Simulation summary

crystal; space group; case; theory; remark; harmonic frequency ω [cm-1]
HfO2 (hafnium oxide); Pca21; N_{O}, charge +3, at a 3-fold site of O, C1 symmetry, local vibrational mode: the 2nd highest of 2, an asymmetric O-N-Hf stretch; RPBE at r2SCAN's lattice; "its lab check passed, but had no case like this; may lie within the host's longitudinal optical band"; 794